compound  case  method  remark  result
oxidative-addition pathway from Ir(acac)(CO)2 + Si2H6 to Ir(SiH3)2(acac)(CO)2 in the gas phase  acac: acetylacetonate  PW6B95-D3(BJ)//ωB97X-D3(BJ)  the same calculation in ωB97M-V missed its lab check on activation energies  activation enthalpy at 298 K relative to the separated reactants on the singlet surface 72.5 kJ/mol
NH2 adsorbed on bare Pd(111)  coverage 0.95 per nm², intact  RPBE  the same calculation in r2SCAN+rVV10 missed its lab check  electronic adsorption energy ΔE_ads, exothermic negative -2.01 eV
gas-phase dissociative ionization e⁻ + SiMe2F → SiMeF + CH3⁺ + 2 e⁻  -  PBE0-D3(BJ)//ωB97X-D3(BJ)  not checked against measurements  reaction threshold energy from thermochemistry at 0 K 12.49 eV
hydroxylated MgO(111), with 13.1 bridging OH per nm²  band of the antisymmetric Mo-O stretch of O bonded to Mo (one mode per cell) at the reacting site after the step O-H* + MoO2Cl2 → O-MoO2Cl* + HCl, computational cell 0.9 nm² in area  rev-vdW-DF2  the product may have lower forms  mean length of the bonds involved in the stretch 1.717 Å
SiHCl3(ads) on surface-fluorinated wurtzite-structure ZnO(10-10) with 11.9 F per 100 Å²  coverage 0.75 per nm², reacted: split into SiHCl2 (on O) and Cl (on Zn), 1 Si-Cl bond opened  HSE06-D3//r²SCAN+rVV10  not checked against measurements; the surface is metastable, as it has a lower form; other products may be lower  reactive chemisorption energy, gas-phase reference (negative = exothermic) -1.81 eV
amorphous In-Ga oxide (In:Ga = 1:5)  In atom (neighbours O at 2.09, 2.11, 2.17, 2.18 and 2.24 Å; nearest metal Ga at 3.10 Å; 2.15 Å from the defect) at an O vacancy (charge +1; the missing O was bonded to 1 In and 2 Ga; nearest metals Ga at 1.8 Å, Ga at 2.0 Å, In at 2.1 Å, Ga at 3.6 Å and Ga at 3.6 Å)  LAK on r²SCAN geometries  a learned potential made the glass; this form is never the stable one in HSE06  atomic s spin population ρ_s in the PAW sphere 0.015 electrons; p-orbital spin population in the atom's PAW sphere 0.014 electrons; d component of the site-projected spin magnetisation (PAW sphere) 0.008 electrons
formation of [Sn(C2H8NO)(OH)(H2O)3]²⁺ from [Sn(H2O)5]²⁺ and C2H7NO in aqueous solution with release of H2O  ligand, in any protonation state: ethanolamine  LC-ωPBE-D3(BJ)/SMD//B3LYP-D4 with no outer waters  the same calculation in ωB97M-V/SMD missed its lab check; the method's mean absolute error on like measurements is 8.8 log units  log10 K_assoc at T = 25 °C 8.9
monoclinic zirconia  point defect Si_Zr, charge 0, C1 symmetry, local vibrational mode: the highest of 3, mainly a stretch of O-Si  r2SCAN  the structure may be metastable in r2SCAN  fraction of the mode's kinetic energy on one O atom 1.64 Å from the defect Si atom 0.59; kinetic energy distribution (KED) fraction for the Si atom in the defect 0.31; fraction of the mode's kinetic energy on one O atom 1.66 Å from the defect Si atom 0.02
an isolated pair of neutral Ti and Zn atoms  lowest electronic state found, spin-unrestricted  scalar-relativistic r²SCAN  -  expectation value of S² at a separation of 1.8 Å 6.01; expectation value of S² at a separation of 2 Å 6.00; expectation value of S² at a separation of 2.2 Å 6.00; expectation value of S² at a separation of 2.4 Å 6.01
a-Al2O3 slab with 7.2 surface OH per nm²  reaction C3H9OSi* + H* → C3H10OSi at a full inhibitor layer of (diethylamino)trimethylsilane (bound by SiMe3(NEt2) + H* → SiC3H9* + C4H11N; 2.7 per nm²), 1.11 nm² of surface per supercell  HSE06-D3(BJ)//r²SCAN+rVV10  r2SCAN+rVV10 missed its lab check on layers' densities and losses; one patch of a glass that a learned potential made; the slab has a lower form  activation barrier 0.49 eV; ΔE_rxn to the adsorbed products 0.35 eV; overall reaction energy to the desorbed, non-interacting products 1.53 eV; by-product desorption energy 1.18 eV
gas-phase ion-pair formation e⁻ + SnF4(NMe3) → SnF4⁻ + NMe3⁺ + e⁻  -  B2GP-PLYP-D3(BJ)//ωB97X-D3(BJ)  not checked against measurements  reaction threshold energy from thermochemistry at 0 K 6.78 eV
amorphous phase of InGaZnO4 (3 K/ps quench)  O atom (bonded to 1 Ga and 3 Zn; 3.16 Å from the defect) at interstitial H (charge -1; as a hydroxyl; nearest metals Zn at 2.5 Å, Ga at 2.7 Å, Ga at 2.8 Å, Zn at 2.8 Å and In at 2.9 Å)  HSE06 on r²SCAN geometries  such values missed their lab check; a learned potential made the glass; metals trap two of the electrons, and in HSE06 such forms are almost never as stable as charge +1  oxygen-17 quadrupolar coupling C_Q 2.59 MHz